Simulation summary

[r²SCAN+rVV10] hydroxylated monoclinic ZrO2(-111), with 4.5 bridging OH per nm², reaction O-H* + InMe3 → O-InMe2* + CH4 (first ligand exchange), 1.33 nm² cell: energy of the slab's highest occupied state with respect to vacuum after reaction and desorption of any gaseous byproduct = -6.17 eV, slab LUMO energy relative to vacuum after the reaction step (any gaseous product removed) = -2.02 eV, change in slab dipole per cell along the outward normal from before to after the step, once any volatile product has left = 0.07 e Å
[HSE06 on r²SCAN+rVV10 geometries] 6-cation-layer free-standing (10-10) slab of hexagonal wurtzite AlN (P63mc), uncapped, biaxial strain: +2% (remark: not checked against measurements; the k-mesh can miss a band edge): VBM depth below the mean vacuum level of the two faces = 6.35 eV, mean of the top- and bottom-surface EAs = 2.11 eV, calculated E_g (counting any surface states) = 4.24 eV
[r²SCAN + Kubo-Greenwood on PBEsol geometries] TiSi2 (titanium disilicide) (Fddd), randomly distributed substitutional P on Si sites, Si-site fraction 9%, overall site fraction 6.2/100, no phonons, direction-averaged (remark: not checked against measurements; the extrapolation to zero broadening is over 20% unsure): residual electrical resistivity = 10.1 micro-ohm cm, specific residual resistivity of the defects ρ_0/c = 1.6 μΩ cm per % of sites
[transition-state theory on optB88-vdW//r²SCAN+rVV10] amorphous SiO2 with 4.1 OH per nm², Mo(CO)6 adsorbed on a full inhibitor layer of acetic acid (bound by AcOH + OH* → C2H3O2* + H2O; 3.4 per nm²), less one molecule per cell,, 1.45 nm² cell, gas at 10 Pa (remark: not checked against measurements; one patch of a glass that a learned potential made; the slab has a lower form; with estimated vibrations): log10 θ_eq of the intact molecule at 250 °C, neglecting reactions = -5.9
[HISS] zinc-blende GeSi, point defect Pd_Si, ordered alloy, total magnetic moment 1 μB for q = -1 and 0 μB for q = -2 (remark: the spin is unsure): mass-weighted lattice relaxation ΔQ between the -1 and -2 charge states = 3.34 amu^½ Å, largest atomic displacement between the -1 and -2 charge states = 0.21 angstrom
[ωB97M-V//ωB97X-D3(BJ)] gas-phase dissociation AlMe2I → AlMeI + CH3 (remark: not checked against measurements): ΔE_diss(0 K) = 3.57 eV
[r²SCAN ΔSCF on HSE06 geometries] SiO2/Si3N4 stack (structure 2), mean line of the regular Si atoms inside the amorphous Si3N4 in a stack (remark: one small model of the interface): Si 2p binding energy relative to the valence band maximum of amorphous Si3N4, calibrated to one measured peak = 101.05 eV
[r2SCAN] diamond cubic Si (Fd-3m), Y on Si's site, charge +1 (remark: such values missed their lab check; one k-point can split like atoms by about 0.3 eV; the frozen core may make Si's shifts 10 to 20% too large): Si 2p ΔBE (initial state, defective minus perfect crystal, 2-atom average at 2.7 Å from the defect center) = 0.39 eV, Si 2p ΔBE (initial state, defective minus perfect crystal, 2-atom average at 2.9 Å from the defect center) = -0.48 eV, Si 2p ΔBE (initial state, defective minus perfect crystal, 4-atom average at 3.3 Å from the defect center) = 0.59 eV, Si 2p ΔBE (initial state, defective minus perfect crystal, 2-atom average at 3.7 Å from the defect center) = 0.60 eV, Si 2p ΔBE (initial state, defective minus perfect crystal, 2-atom average at 4.0 Å from the defect center) = 0.11 eV, Si 2p ΔBE (initial state, defective minus perfect crystal, 2-atom average at 4.2 Å from the defect center) = 0.39 eV
[r2SCAN] low-density a-InGaZnO4 (ρ = 5.24 g/cm³), O atom (bonded to 1 In and 2 Ga; 2.96 Å from the defect) at interstitial H (charge -1; as a hydroxyl; nearest metals Zn at 2.5 Å, Ga at 2.7 Å, In at 2.9 Å, Ga at 3.3 Å and Ga at 3.6 Å) (remark: not checked against measurements; a learned potential made the glass; metals trap two of the electrons, and in HSE06 such forms are almost never as stable as charge +1; includes a lasting rearrangement of the glass; without the cell's charged background, about 0.2 eV higher per unit of positive charge; with the core hole its sign may differ): initial-state O 1s binding energy relative to the average for oxygen in the defect-free film = 0.35 eV, initial-state ΔBE(O 1s) vs. the same atom without the defect = -0.13 eV
[r²SCAN+rVV10] 6-cation-layer free-standing (10-10) slab of hexagonal wurtzite ZnO (P63mc), before adsorption (remark: not checked against measurements): mean surface M–(μ_3-O) bond distance = 1.89 angstrom, average net atomic charge (Bader) of surface oxygen with 3 cation neighbors = -1.22 e, mean surface M–(μ_4-O) bond distance = 1.95 angstrom, average net atomic charge (Bader) of surface oxygen with 4 cation neighbors = -1.25 e
[r²SCAN+rVV10] one H2 molecule on free-standing monolayer 1H-WSe2 with one Se vacancy in the upper face, in its physisorption well on the upper side (remark: the molecule can also react with the sheet): height of its centre of mass above the sheet's mid-plane = 3.81 Å, radial distance of the mass center from the surface normal through the defect center = 0.06 angstrom, acute angle between the molecule's axis and the sheet's normal = 13 degrees, sum of the net atomic Bader charges in the molecule = -0.01 e, shortest contact distance d_min from H in the molecule to W in the sheet = 3.81 angstrom, shortest contact distance d_min from H in the molecule to Se in the sheet = 3.55 angstrom
[ωB97M-V with measured sublimation enthalpies and rev-vdW-DF2's formation energy of the solid] overall reaction WBr5(g) + (9/2) SiH3CH3(g) = WSi2(s) + (5/2) SiBr2(g) + (27/4) H2(g) + (9/2) CH3(g) (remark: this method missed its lab check): ΔH_r at 298 K = 7.96 eV